Simulation summary

Bi₂Ti₂O₇ in Fd3̄m, cubic | r²SCAN+rVV10 | shear modulus μ: 83 GPa | Young's modulus E: 219 GPa
BeGe₄O₉ in P2₁/m, monoclinic | HSE06 hybrid DFT | magnetization M: 0.00 Bohr magnetons per atom
ZrNbCN in Pnma | r2SCAN meta-GGA | volume: 11.7 Å^3/atom
fergusonite LaNbO₄ | r2SCAN meta-GGA | theoretical Kane energy at the minimum direct band gap: 0.94 eV
Ag3Hg in Pm-3m | r2SCAN meta-GGA | volume: 18.3 Å^3/atom
ThSn₄ in P4/mmm, tetragonal | r2SCAN meta-GGA | enthalpy of formation: -0.29 eV atom⁻¹
TlGaAl2As4 in Pmn21 | HSE06 hybrid DFT | theoretical direct gap E_g^dir: 1.24 eV
(NO)F·3HF in Cc, monoclinic | r²SCAN+rVV10 | shear modulus μ: 10 GPa | Young's modulus E: 25 GPa
SiSeS in I2₁2₁2₁, orthorhombic | r2SCAN meta-GGA | crystallographic density D_x: 3.15 g/cc | E_hull (compound itself excluded from the hull): 23 meV atom⁻¹ | E_coh per atom: 3.99 eV atom⁻¹ [observed: SiSeS (phase not stated): density 2.67 g/cm³ (orthorhombic, shock-synthesised, X-ray density)]
Y4Co3Ga16 in P4/mmm | r2SCAN meta-GGA | shear modulus μ: 65 GPa | Young's modulus E: 160 GPa
Pt₂SiS₆ in R3̄, rhombohedral | r²SCAN+rVV10 | volume: 19.0 Å^3/atom
wurtzite ZnO in P6₃mc, hexagonal | r2SCAN meta-GGA | shear modulus μ: 42 GPa | Young's modulus E: 115 GPa [observed: shear modulus 47 GPa, Young's modulus 125 GPa (polycrystal, 298 K)]
Sr₄Bi₃SbO₁₂ in P1̄, triclinic | r2SCAN meta-GGA | shear modulus μ: 58 GPa | Young's modulus E: 151 GPa
PbV4O12 in Pbcn, (101) surface | r2SCAN meta-GGA | E_surf: 0.15 J m-2
Cs₂HgSiTe₄ in I4̄2m, tetragonal | r²SCAN+rVV10 | volume: 37.6 Å^3/atom
Ag₃Cu₈AuO₆ in P1̄, triclinic | strained cells' levels (r²SCAN, without spin-orbit coupling) | deformation potential constant E_1 for electrons: 4.2 eV